Simulation summary

BaAl2S2Se2 (space group Cccm) / optB88-vdW / harmonic mean of the directional hole effective masses 0.808 mₑ
SnTeS4 (space group Pmn2_1, no. 31) / TPSS / harmonic mean of the directional hole effective masses 0.706 mₑ
KCuH2 (space group I-42d) / DFT-LDA / harmonic mean of the directional hole effective masses 0.599 mₑ / arithmetic mean of the Voigt and Reuss shear moduli 20.34 GPa / Young's modulus E in the Hill approximation 53.44 GPa / elastic constant C11 91.30 GPa / elastic constant C12 22.80 GPa / elastic constant C13 35.11 GPa
ThTlAuS3 (space group Cmcm, no. 63) / TM / harmonic mean of the directional hole effective masses 0.809 mₑ / median optical excitation energy 4.534 eV
Be3HgTeS3 (space group R3m, no. 160) / DFT-LDA / harmonic mean of the directional hole effective masses 0.311 mₑ
OsGe (space group P213) / HSE06 hybrid DFT / harmonic mean of the directional hole effective masses 0.756 mₑ / median optical excitation energy 4.334 eV
ordered Cs1.5K0.5AuP (space group Pm, no. 6) / DFT (PBEsol) / harmonic mean of the directional hole effective masses 1.382 mₑ
MgAl2Se2S2 (space group C2, no. 5) / r2SCAN meta-GGA / harmonic mean of the directional hole effective masses 1.391 mₑ / arithmetic mean of the Voigt and Reuss shear moduli 22.42 GPa / Young's modulus E in the Hill approximation 57.68 GPa / alloy formation enthalpy from the I-42m parent compounds MgAl2Se4 and MgAl2S4 2.755 meV atom⁻¹ / VRH Poisson's ratio 0.286 / aggregate compressional wave velocity VP 4.967 km s⁻¹
WMoS3Se (space group C2/m), sheet, 3 layers / DFT-LDA / harmonic mean of the directional hole effective masses 0.841 mₑ
Sc4Li3AgSe8 (space group I-4, no. 82) / r2SCAN meta-GGA / harmonic mean of the directional hole effective masses 0.656 mₑ / alloy formation enthalpy from the P-421m parent compounds ScAgSe2 and ScLiSe2 0.302 meV atom⁻¹
BSe (space group P-3m1, no. 164) / EV93 / harmonic mean of the directional hole effective masses 0.679 mₑ
HfPt4S4Se6 (space group Cm, no. 8) / r2SCAN+D3(BJ) / harmonic mean of the directional hole effective masses 0.748 mₑ